First-principles data

| compound | symmetry | method | formation energy [eV atom⁻¹] |
|---|---|---|---|
| Ti2NbO3 | P4/mmm | DFT-r2SCAN | -2.54 |